DFT results

Compound & Space group & Case & Functional & Remark & Result \\
\hline
C36 Laves phase MgNi$_2$ & - & - & r2SCAN+rVV10 & - & lowest intraband plasma frequency over all polarization directions 2.26 eV; intraband plasma frequency maximised over crystal directions 3.88 eV; a-axis plasma energy ħω_p 3.88 eV; ħω_p,b 3.88 eV; Drude plasma frequency for E ∥ c 2.26 eV; root-mean-square Fermi speed ⟨v_F²⟩^(1/2) 2.71 10⁵ m/s \\
Hg2 La1 & P6/mmm, hexagonal & - & r²SCAN & the magnetic order is undecided & largest atomic magnetic moment 0.12 μ_B; magnetization 0.03 T; magnitude of the spin polarisation of the Fermi-level density of states 23 %; energy change from FM to the most stable non-FM ordering -1 meV per magnetic atom \\
aluminium niobate (AlNbO$_4$) & Cmmm, orthorhombic & - & G₀W₀@r2SCAN & - & onset energy of fast electron-initiated impact ionization (G0W0) 8.85 eV; one-shot GW band gap adopted for the impact-ionization rate calculation 3.44 eV; fast impact ionisation onset E$_{onset}$ for holes (G₀W₀) 6.5 eV; hot-electron lifetime 15 eV above the conduction band edge (G0W0) 2.14 fs \\
hafnium titanate (HfTiO$_4$) & P2$_1$2$_1$2, orthorhombic & temperature: 300 & HSE06 & - & phonon thermal conductivity along c at 300 K from Boltzmann transport calculations with the HSE06 hybrid functional 2.95 W/m·K \\